DFT results

According to PBEsol, cobalt nickel germanide (Co7NiGe4) (space group C2/m) has a DOS near E_F (about ±0.4 eV) of 1.056 states/eV per atom, a spin polarization P close to the Fermi level of -21.00 % and a largest local spin magnetic moment μ_spin of 0.917 Bohr magnetons.
According to TASK, Ga3B3As4Bi2 (space group P3m1) has a DOS near E_F (about ±0.4 eV) of 0.180 states/eV per atom.
According to MVS, zirconium hafnium aluminum nitride (Zr4HfAlN6) (space group C2/m) (ε_biax = -0.5% in the (001) plane) has a DOS near E_F (about ±0.4 eV) of 0.249 states/eV per atom.
According to AM05, iridium aluminum oxide (IrAlO4) (space group I41md) has a DOS near E_F (about ±0.4 eV) of 0.342 states/eV per atom.
According to rev-vdW-DF2, S2Se5TeZr4 (space group P3m1) has a DOS near E_F (about ±0.4 eV) of 0.221 states/eV per atom.
According to HISS+SOC, ruthenium platinum nickel silicide (RuPtNi4Si6) (space group Pmm2) has a DOS near E_F (about ±0.4 eV) of 0.144 states/eV per atom.
According to HLE17, Fe7GaAl4 (space group P-3m1) has a DOS near E_F (about ±0.4 eV) of 0.586 states/eV per atom, a spin polarization P close to the Fermi level of -50.87 % and a largest local spin magnetic moment μ_spin of 2.611 Bohr magnetons.
According to r²SCAN, the Mo-Pd-Au compound MoPd9Au2 (space group I4/mmm) has a DOS near E_F (about ±0.4 eV) of 0.941 states/eV per atom.
At the vdW-DF3-opt1 level, Ni6GaAl5 (space group Cmmm) shows a DOS near E_F (about ±0.4 eV) of 0.435 states/eV per atom.
At the r2SCAN+rVV10 level, HfMoSeTe3 (space group P-6m2) shows a DOS near E_F (about ±0.4 eV) of 0.314 states/eV per atom.
At the rMS-RPBEl level, silver gold cadmium antimonide (Ag7AuCd2Sb) (space group Cm) (same cell size and shape as Ag7AuGa2Sb) shows a DOS near E_F (about ±0.4 eV) of 0.260 states/eV per atom.
According to rev-vdW-DF2, zirconium tantalum tin sulfide (ZrTaSn2S8) (space group P2/m) (ε_biax = -1.2% in the (100) plane) has a DOS near E_F (about ±0.4 eV) of 0.224 states/eV per atom, an E(ε) − E(0) of 1.836 meV atom⁻¹ and a mean in-plane stress σ_∥ (positive = tensile) of -1.014 GPa.
At the rMS-RPBEl level, nickel palladium tin antimonide (Ni6Pd2Sn3Sb) (space group Pmm2) (under uniaxial strain of +1% in the [001] direction) shows a DOS near E_F (about ±0.4 eV) of 0.655 states/eV per atom.
At the HSEsol level, Ag2PdAuSn2 (space group P4/nmm) (on the lattice of Cu2PdAuSn2) shows a DOS near E_F (about ±0.4 eV) of 0.259 states/eV per atom.
According to r2SCAN+rVV10, the Co-Sn-Al compound Co6Sn5Al (space group Cmmm) has a DOS near E_F (about ±0.4 eV) of 0.237 states/eV per atom, a spin polarization P close to the Fermi level of 13.43 % and a largest local spin magnetic moment μ_spin of 1.024 Bohr magnetons.
According to vdW-DF2, Zr6CN5 (space group C2/m) (+2% uniaxial strain along [010], other dimensions held) has a DOS near E_F (about ±0.4 eV) of 0.325 states/eV per atom, an E(ε) − E(0) of 6.085 meV atom⁻¹ and a tension-positive uniaxial stress of 7.188 GPa.
According to optB86b-vdW, FeOPdTe (space group Pmmn) (udud magnetic order) has a DOS near E_F (about ±0.4 eV) of 0.961 states/eV per atom, a largest local spin magnetic moment μ_spin of 2.745 Bohr magnetons and an energy difference E − E(ferromagnetic start) of 126.2 meV per Fe atom.
At the HSE06 level, VCrC (space group P-31m) shows a DOS near E_F (about ±0.4 eV) of 0.405 states/eV per atom.
At the r²SCAN level, lead hafnium niobium oxide (Pb2HfNbO6) (space group P4/mmm) (P4/mmm site ordering, fraction of unlike pairs = 33%) shows a DOS near E_F (about ±0.4 eV) of 0.343 states/eV per atom and a relative energy E_rel (reference: Fm-3m ordering) of -7.263 meV atom⁻¹.
At the LDA level, the Hg-Sn-Bi compound HgSnBi2 (space group P4/mmm) shows a DOS near E_F (about ±0.4 eV) of 0.496 states/eV per atom.
At the PBEsol level, FeCu2 (space group Fmmm) (on the lattice of FeIr2) shows a DOS near E_F (about ±0.4 eV) of 1.334 states/eV per atom, a largest local spin magnetic moment μ_spin of 2.640 Bohr magnetons, a MAE (positive for easy axis) of 0.157 meV atom⁻¹, a uniaxial magnetocrystalline anisotropy constant K_u (positive for easy axis) of 1.933 MJ/m³ and an orbital magnetic moment of the most magnetic element of 0.112 Bohr magnetons.
At the PBEsol level, the Hf-Ni-Co compound Hf8NiCo3 (space group P4/mmm) (ε_biax = +0.75% in the (001) plane) shows a DOS near E_F (about ±0.4 eV) of 1.026 states/eV per atom, a spin polarization P close to the Fermi level of -8.88 %, a largest local spin magnetic moment μ_spin of 0.549 Bohr magnetons, an E(ε) − E(0) of 1.275 meV atom⁻¹ and a mean in-plane stress σ_∥ (positive = tensile) of 1.647 GPa.
At the PBEsol level, Ti3Rh5Al4 (space group Pmm2) (on the lattice of Ti3Co5Al4) shows a DOS near E_F (about ±0.4 eV) of 0.546 states/eV per atom.
According to PBEsol, hafnium titanium nitride (HfTi2N3) (space group C2/m) (ε_biax = +1% in the (010) plane) has a DOS near E_F (about ±0.4 eV) of 0.389 states/eV per atom, an E(ε) − E(0) of 3.915 meV atom⁻¹ and a mean in-plane stress σ_∥ (positive = tensile) of 6.186 GPa.